GGA-PBE gives ZnAlGaSe4 (space group I-4) a conduction-band effective mass of 0.16 mₑ.
vdW-DF-cx predicts that β-zirconium nitride chloride has a conduction-band effective mass of 0.86 mₑ.
GGA-PBEsol predicts that CdZnHg4Te6 (space group C2) (remark: doubtful) has a conduction-band effective mass of 0.26 mₑ.
LDA predicts that Mo2W2SeSTe6 (space group Pm) has a conduction-band effective mass of 0.54 mₑ.
GGA-PBE gives Cu3AgO2 (space group R-3m) a conduction-band effective mass of 1.07 mₑ.
r2SCAN+D3(BJ) gives Zn2Cd3S3Se2 (space group R3m) a conduction-band effective mass of 0.14 mₑ.
GGA-PBEsol gives SrCaH4 (space group Pmc21) a conduction-band effective mass of 0.66 mₑ.
RPBE predicts that ZrHf2S6 (space group C2/m) (remark: doubtful) has a conduction-band effective mass of 0.59 mₑ.
GGA-PBEsol gives La3BiAl4O12 (space group Im-3m) a conduction-band effective mass of 1.11 mₑ.
r2SCAN+D3(BJ)-ATM gives Al4YLa3O12 (space group Im-3m) a conduction-band effective mass of 0.54 mₑ.
PBE+D3(BJ) predicts that α-cesium lead chloride has a conduction-band effective mass of 0.27 mₑ.
GGA-PBEsol gives Rb2KF3 (space group C2/c) a conduction-band effective mass of 0.49 mₑ.
r²SCAN gives Ge3CSi4O16 (space group C2) a conduction-band effective mass of 0.55 mₑ.
PBE+D3(BJ) gives a sheet of BiSb3Se4Te2 (space group Pm) (1 layer) a conduction-band effective mass of 0.10 mₑ.
vdW-DF-C09 gives an isolated sheet of W2S3Te (space group Pmc21) (number of layers: 2) a conduction-band effective mass of 0.44 mₑ.
r2SCAN+D3(BJ) predicts that a sheet of rhombohedral Bi2Se3 (space group R-3m) (3 layers) has a conduction-band effective mass of 0.12 mₑ.
PBE+D3(BJ) predicts that Zn3Cd2MgO6 (space group C2) has a conduction-band effective mass of 0.14 mₑ.
MS2 gives AuRbI2Br (space group P-1) a conduction-band effective mass of 0.12 mₑ.
GGA-PBE gives Ge2HfSiN4O2 (space group P1) a conduction-band effective mass of 0.44 mₑ.
GGA-PBEsol gives ReCsN2F2 (space group C2/c) (remark: doubtful) a conduction-band effective mass of 0.47 mₑ.
GGA-PBEsol gives AlScYN3 (space group P3m1) (remark: doubtful: the gap is so narrow that the bands may be inverted) a conduction-band effective mass of 0.27 mₑ.
r²SCAN gives MgCdHgTe3 (space group Imm2) a conduction-band effective mass of 0.10 mₑ.
PBE+D3(BJ) gives Al4N3F3 (space group C2) a conduction-band effective mass of 0.36 mₑ.
r2SCAN+D3(BJ) gives SiSSe (space group P3m1) a conduction-band effective mass of 0.35 mₑ.